First-principles data

ZnSnSbAs (R3m, No. 160) (300 K) was studied in r2SCAN+rVV10, where its κL ∥ a (within one 100 nm grain) equals 6.3 W m-1 K-1, its lattice contribution to the thermal conductivity along b within one grain of size 100 nm equals 6.3 W m-1 K-1 and its lattice thermal conductivity κL of an individual 100 nm crystallite along the c axis equals 3.0 W m-1 K-1.
Within r2SCAN+rVV10, NaSrP (P-62m, No. 189) (600 K) is found to have a κL ∥ a (within one 100 nm grain) of 1.3 W m-1 K-1, a lattice contribution to the thermal conductivity along b within one grain of size 100 nm of 1.3 W m-1 K-1 and a lattice thermal conductivity κL of an individual 100 nm crystallite along the c axis of 1.6 W m-1 K-1.
Within r2SCAN+rVV10, FrAuSiS3 (C2/m) (at 300 K) is found to have a κL ∥ a (within one 100 nm grain) of 0.55 W m-1 K-1, a lattice contribution to the thermal conductivity along b within one grain of size 100 nm of 0.56 W m-1 K-1 and a lattice thermal conductivity κL of an individual 100 nm crystallite along the c axis of 0.89 W m-1 K-1.
Within r2SCAN meta-GGA, PbSb2O6-type CaSb₂O₆ (600 K) is found to have a κL ∥ a (within one 100 nm grain) of 6.0 W m-1 K-1, a lattice contribution to the thermal conductivity along b within one grain of size 100 nm of 6.0 W m-1 K-1 and a lattice thermal conductivity κL of an individual 100 nm crystallite along the c axis of 2.2 W m-1 K-1.
double perovskite Ca₂MgWO₆ (300 K) was studied in r2SCAN meta-GGA, where its κL ∥ a (within one 100 nm grain) equals 3.7 W m-1 K-1, its lattice contribution to the thermal conductivity along b within one grain of size 100 nm equals 3.4 W m-1 K-1 and its lattice thermal conductivity κL of an individual 100 nm crystallite along the c axis equals 3.8 W m-1 K-1.
Within r2SCAN meta-GGA, LaInO₃ (P2₁/m, No. 11) (300 K) is found to have a κL ∥ a (within one 100 nm grain) of 3.7 W m-1 K-1, a lattice contribution to the thermal conductivity along b within one grain of size 100 nm of 5.5 W m-1 K-1 and a lattice thermal conductivity κL of an individual 100 nm crystallite along the c axis of 2.2 W m-1 K-1.
Within r2SCAN+rVV10, Ga2TeS2 (Cc) (at 600 K) is found to have a κL ∥ a (within one 100 nm grain) of 1.3 W m-1 K-1, a lattice contribution to the thermal conductivity along b within one grain of size 100 nm of 1.1 W m-1 K-1 and a lattice thermal conductivity κL of an individual 100 nm crystallite along the c axis of 1.7 W m-1 K-1.
Within r2SCAN+rVV10, Mg2TeS (I-42d) (at 300 K) is found to have a κL ∥ a (within one 100 nm grain) of 3.9 W m-1 K-1, a lattice contribution to the thermal conductivity along b within one grain of size 100 nm of 3.9 W m-1 K-1 and a lattice thermal conductivity κL of an individual 100 nm crystallite along the c axis of 3.8 W m-1 K-1.
Within r2SCAN meta-GGA, BaSrSiO₄ (P2₁2₁2₁, No. 19) (300 K) is found to have a κL ∥ a (within one 100 nm grain) of 1.3 W m-1 K-1, a lattice contribution to the thermal conductivity along b within one grain of size 100 nm of 1.6 W m-1 K-1 and a lattice thermal conductivity κL of an individual 100 nm crystallite along the c axis of 1.2 W m-1 K-1.
Within r2SCAN+rVV10, MnGaAlSe₄ (I-4, No. 82) (600 K) is found to have a κL ∥ a (within one 100 nm grain) of 1.7 W m-1 K-1, a lattice contribution to the thermal conductivity along b within one grain of size 100 nm of 1.7 W m-1 K-1 and a lattice thermal conductivity κL of an individual 100 nm crystallite along the c axis of 2.4 W m-1 K-1.
Within r2SCAN meta-GGA, orthorhombic Pr₂SiO₄Te (300 K) is found to have a κL ∥ a (within one 100 nm grain) of 2.3 W m-1 K-1, a lattice contribution to the thermal conductivity along b within one grain of size 100 nm of 2.4 W m-1 K-1 and a lattice thermal conductivity κL of an individual 100 nm crystallite along the c axis of 1.8 W m-1 K-1.
Cs₂Au₂TiTe₄ (C222, No. 21) (300 K) was studied in r2SCAN+rVV10, where its κL ∥ a (within one 100 nm grain) equals 0.36 W m-1 K-1, its lattice contribution to the thermal conductivity along b within one grain of size 100 nm equals 0.30 W m-1 K-1 and its lattice thermal conductivity κL of an individual 100 nm crystallite along the c axis equals 0.35 W m-1 K-1.
Cu₂O(SeO₃)-II (600 K) was studied in r2SCAN meta-GGA, where its κL ∥ a (within one 100 nm grain) equals 1.7 W m-1 K-1, its lattice contribution to the thermal conductivity along b within one grain of size 100 nm equals 2.0 W m-1 K-1 and its lattice thermal conductivity κL of an individual 100 nm crystallite along the c axis equals 1.4 W m-1 K-1.
goethite (FeO(OH)) (300 K) was studied in r2SCAN+U, where its κL ∥ a (within one 100 nm grain) equals 5.8 W m-1 K-1, its lattice contribution to the thermal conductivity along b within one grain of size 100 nm equals 14 W m-1 K-1 and its lattice thermal conductivity κL of an individual 100 nm crystallite along the c axis equals 5.4 W m-1 K-1.
Within r2SCAN meta-GGA, Y₄GeO₈ (Pnma, No. 62) (600 K) is found to have a κL ∥ a (within one 100 nm grain) of 1.4 W m-1 K-1, a lattice contribution to the thermal conductivity along b within one grain of size 100 nm of 2.1 W m-1 K-1 and a lattice thermal conductivity κL of an individual 100 nm crystallite along the c axis of 2.0 W m-1 K-1.
Within r2SCAN+U, NiPdF₆ (R-3, No. 148) (600 K) is found to have a κL ∥ a (within one 100 nm grain) of 4.2 W m-1 K-1, a lattice contribution to the thermal conductivity along b within one grain of size 100 nm of 4.2 W m-1 K-1 and a lattice thermal conductivity κL of an individual 100 nm crystallite along the c axis of 5.9 W m-1 K-1.
MgAl10O16 (R3m) (at 600 K) was studied in r2SCAN meta-GGA, where its κL ∥ a (within one 100 nm grain) equals 9.3 W m-1 K-1, its lattice contribution to the thermal conductivity along b within one grain of size 100 nm equals 9.3 W m-1 K-1 and its lattice thermal conductivity κL of an individual 100 nm crystallite along the c axis equals 6.5 W m-1 K-1.
Within r2SCAN meta-GGA, Sr₁₀MgRu₄O₂₀ (I4/m, No. 87) (600 K) is found to have a κL ∥ a (within one 100 nm grain) of 2.1 W m-1 K-1, a lattice contribution to the thermal conductivity along b within one grain of size 100 nm of 2.1 W m-1 K-1 and a lattice thermal conductivity κL of an individual 100 nm crystallite along the c axis of 1.6 W m-1 K-1.
Within r2SCAN meta-GGA, NaAuF4 (I4/mcm) (at 300 K) is found to have a κL ∥ a (within one 100 nm grain) of 1.3 W m-1 K-1, a lattice contribution to the thermal conductivity along b within one grain of size 100 nm of 1.3 W m-1 K-1 and a lattice thermal conductivity κL of an individual 100 nm crystallite along the c axis of 1.4 W m-1 K-1.
MgMn₂F₆ (P4₂/mnm, No. 136) (300 K) was studied in r2SCAN+U, where its κL ∥ a (within one 100 nm grain) equals 5.0 W m-1 K-1, its lattice contribution to the thermal conductivity along b within one grain of size 100 nm equals 5.0 W m-1 K-1 and its lattice thermal conductivity κL of an individual 100 nm crystallite along the c axis equals 5.7 W m-1 K-1.
KPrO₂ (R-3m, No. 166) (600 K) was studied in r2SCAN meta-GGA, where its κL ∥ a (within one 100 nm grain) equals 2.9 W m-1 K-1, its lattice contribution to the thermal conductivity along b within one grain of size 100 nm equals 2.9 W m-1 K-1 and its lattice thermal conductivity κL of an individual 100 nm crystallite along the c axis equals 1.1 W m-1 K-1.
GeS (P6₃mc, No. 186) (600 K) was studied in r2SCAN+rVV10, where its κL ∥ a (within one 100 nm grain) equals 2.5 W m-1 K-1, its lattice contribution to the thermal conductivity along b within one grain of size 100 nm equals 2.5 W m-1 K-1 and its lattice thermal conductivity κL of an individual 100 nm crystallite along the c axis equals 0.65 W m-1 K-1.
ordered Mg₀.₂₅Cd₀.₅Zn₀.₂₅Te (I-4, No. 82) (300 K) was studied in r2SCAN+rVV10, where its κL ∥ a (within one 100 nm grain) equals 2.1 W m-1 K-1, its lattice contribution to the thermal conductivity along b within one grain of size 100 nm equals 2.1 W m-1 K-1 and its lattice thermal conductivity κL of an individual 100 nm crystallite along the c axis equals 1.8 W m-1 K-1.
BiGa₂Se₄ (P4/nnc, No. 126) (600 K) was studied in r2SCAN+rVV10, where its κL ∥ a (within one 100 nm grain) equals 0.79 W m-1 K-1, its lattice contribution to the thermal conductivity along b within one grain of size 100 nm equals 0.79 W m-1 K-1 and its lattice thermal conductivity κL of an individual 100 nm crystallite along the c axis equals 1.7 W m-1 K-1.